DFT results

r²SCAN+SOC gives Bi substituting for Al in Pt3Al in P4/mbm (1 in 8) (remark: doubtful: it includes the strain energy of another functional's geometry) a substitution energy E_sub of 3.49 eV.

DFT-HSE06 gives the Zn(Au) defect (site 2 of 2) in AsAuSr in P-6m2 (1 in 12) a substitution energy E_sub of 0.81 eV.

MACE-MPA-0 (machine-learned potential) predicts that a vanadium dopant on a Sb site (3-fold site) in stibnite S3Sb2 in Pnma (1 in 16) (remark: doubtful: it includes the strain energy of another functional's geometry) has a substitution energy E_sub of -0.56 eV.

r²SCAN+rVV10 predicts that Ni substituting for Cu in Sr2Pt4CuAl3 in P-4m2 (1 in 4) (remark: doubtful: it includes the strain energy of another functional's geometry) has a substitution energy E_sub of 0.36 eV.

DFT-HSE06 gives Si substituting for O (next to 4 La) in La2Zr2O7 in Fd-3m (1 in 28) a substitution energy E_sub of 11.31 eV.

PET-OMat-S (machine-learned potential) predicts that the Mo(Zr) defect in LaN2Zr in R-3m (1 in 7) has a substitution energy E_sub of 3.53 eV.

DFT-PBEsol gives the S(N) defect (next to 3 Mo and 3 V) in Mo2N4TiV in P-6m2 (1 in 16) a substitution energy E_sub of 1.80 eV.

DFT-PBEsol predicts that Pd substituting for Ru in RuAl5 in I4/mcm (1 in 8) has a substitution energy E_sub of -0.35 eV.

DFT-r2SCAN gives Ir substituting for Co in Hf2CoGe2 in Cmmm (1 in 6) a substitution energy E_sub of -1.21 eV.

r²SCAN+rVV10 predicts that Y substituting for Sn in 4H-SnS2 in P63mc (1 in 8) has a substitution energy E_sub of -2.53 eV.

DFT-r2SCAN predicts that the P(Bi) defect in Bi2MgO6 in P4_2/mnm (1 in 8) has a substitution energy E_sub of -2.38 eV.

DFT-r2SCAN gives the Zn(Al) defect in Rh2O3(II)-type Al2O3 (1 in 16) a substitution energy E_sub of 6.13 eV.

DFT-r2SCAN predicts that the Pt(Ir) defect in BaGa4Ir2Rh in R-3m (1 in 8) has a substitution energy E_sub of -0.67 eV.

DFT-HSE06 gives the As(O) defect in AlBBaF2O3 in P-62c (1 in 18) a substitution energy E_sub of 8.12 eV.

r²SCAN+rVV10 predicts that the As(Bi) defect in BiPd2Te3 in P-3m1 (1 in 6) has a substitution energy E_sub of 0.50 eV.

optB86b-vdW gives the Zn(Si) defect in CaCo2GeSi in I4mm (1 in 5) (remark: doubtful: it includes the strain energy of another functional's geometry) a substitution energy E_sub of 1.66 eV.

optB88-vdW gives the Hf(Zr) defect in AuGe2Zr2 in P4/mbm (1 in 12) (remark: doubtful: it includes the strain energy of another functional's geometry) a substitution energy E_sub of 0.45 eV.

SCAN+rVV10 predicts that the Cd(Ga) defect (site 3 of 6) in AlAs4Ga6P3 in Cm (1 in 18) (remark: doubtful: it includes the strain energy of another functional's geometry) has a substitution energy E_sub of 1.34 eV.

OFR2 predicts that Lu substituting for Yb in YbBr2 in Pbcn (1 in 8) (remark: doubtful: a missing or small moment may come from starting with too little spin, or none) has a substitution energy E_sub of 3.10 eV.

DFT-HSE06 predicts that Zn substituting for Al (next to 3 As and 1 P) in Ga5Al3P6As2 in Cm (1 in 6) (remark: doubtful: it includes the strain energy of another functional's geometry) has a substitution energy E_sub of 1.58 eV.

DFT-r2SCAN predicts that the Na(Ba) defect in 2H-BaNiO3 in P6_3/mmc (1 in 6) has a substitution energy E_sub of 5.32 eV.

r²SCAN+SOC gives the As(P) defect in Hg2P4SiSn in I-4 (1 in 16) (remark: doubtful: it includes the strain energy of another functional's geometry) a substitution energy E_sub of 0.08 eV.

PET-OMat-S (machine-learned potential) predicts that Sb substituting for P in Ga2AlN2P in P63mc (1 in 6) has a substitution energy E_sub of 2.30 eV.

MS0 predicts that the As(Te) defect in Ag3Te4V in P-43m (1 in 16) (remark: doubtful: it includes the strain energy of another functional's geometry) has a substitution energy E_sub of 0.82 eV.

DFT-r2SCAN predicts that the Pt(Ta) defect in SiTa2 in I4/mcm (1 in 16) has a substitution energy E_sub of 0.51 eV.

optB86b-vdW predicts that Bi substituting for As in Sc2AsSb in P4/mmm (1 in 8) (remark: doubtful: it includes the strain energy of another functional's geometry) has a substitution energy E_sub of 1.10 eV.

DFT-r2SCAN predicts that the Pt(Cu) defect in AgCu2Sc4Zn in R-3m (1 in 8) has a substitution energy E_sub of -2.36 eV.

DFT-PBEsol gives Ga substituting for Sn (site 2 of 2) in CaPd12Sn3 in P4/mmm (1 in 6) a substitution energy E_sub of 0.35 eV.

r²SCAN+SOC gives the Cd(Sn) defect in AgScSn in P6_3mc (1 in 12) a substitution energy E_sub of 1.16 eV.

MS-PBEl gives Si substituting for Al in ZnCrAlS4 in Imma (1 in 4) (remark: doubtful: it includes the strain energy of another functional's geometry) a substitution energy E_sub of 2.52 eV.

DFT-HSE06 predicts that the Bi(Ge) defect in GeNi2 in P6_3/mmc (1 in 12) has a substitution energy E_sub of 1.94 eV.

r²SCAN+SOC predicts that the Si(C) defect (next to 4 Hf, 1 Nb and 1 Ta) in C4Hf2NbTa in I4/mmm (1 in 16) has a substitution energy E_sub of 4.04 eV.